First-principles data

ωB97M(2)//PBE0-D3(BJ) run on gas-phase reaction SiH3(OiPr) → SiH4 + Me2CO (remark: not checked against measurements) finished: 298 K reaction enthalpy = 130.7 kJ mol⁻¹